Calculated properties

With rVV10, we obtain for 2H-MoTe2 (P6_3/mmc) a hole mass (harmonic mean over directions) of 1.419 m_e.